Within rVV10, Y4SnSbS2 (P2/m, No. 10) is found to have a density of states within about 0.4 eV of the Fermi level of 0.354 states/eV per atom.
The neutral point defect Cu_i in CuAsSe (Pnma, No. 62) (24-atom cell) was studied in WC, where its density of states within about 0.4 eV of the Fermi level equals 0.181 states/eV per atom.
A neutral Sn vacancy in Sr3Ru4Sn4 (I-42m) (33-atom cell) was studied in optB88-vdW, where its density of states within about 0.4 eV of the Fermi level equals 0.727 states/eV per atom.
Within PBEsol, Nb2WAlC2 (P3m1, No. 156) is found to have a density of states within about 0.4 eV of the Fermi level of 0.413 states/eV per atom.
The point defect Mn_Ti in TiNbSi2As2 (P4mm, No. 99) (1 in 4) was studied in PBEsol, where its density of states within about 0.4 eV of the Fermi level equals 0.328 states/eV per atom, its spin polarisation near the Fermi level equals 6.93 %, its net spin moment of the cell equals 1.169 μB and its largest spin moment on one atom equals 1.401 μB.
The neutral point defect Va_Ca in Ca3NTe (Pm-3m, No. 221) (40-atom cell) was studied in PBEsol, where its density of states within about 0.4 eV of the Fermi level equals 0.352 states/eV per atom.
Within SOGGA, the point defect W_Nb in Ta2NbSi2 (P4/mbm, No. 127) (1 in 6) is found to have a density of states within about 0.4 eV of the Fermi level of 0.555 states/eV per atom.
Within AM05, SrPdSi3 (I4mm, No. 107) is found to have a density of states within about 0.4 eV of the Fermi level of 0.332 states/eV per atom.
Within PBEsol, the neutral point defect Va_C in Ti3Nb2CN4 (I4mm, No. 107) (50-atom cell) is found to have a density of states within about 0.4 eV of the Fermi level of 0.413 states/eV per atom.
Within rev-vdW-DF2, Hf3Zr3GaBi2 (P-62m) is found to have a density of states within about 0.4 eV of the Fermi level of 0.431 states/eV per atom.
The point defect Pd_Cu (site 2 of 2) in La2Cu3Ga (Fmmm, No. 69) (8.33% Pd) was studied in r²SCAN, where its density of states within about 0.4 eV of the Fermi level equals 0.747 states/eV per atom.
Within PBEsol, the neutral point defect Va_Mg (site 3 of 3) in Mg5CuZn4 (P4/mmm, No. 123) (40-atom cell) is found to have a density of states within about 0.4 eV of the Fermi level of 0.326 states/eV per atom.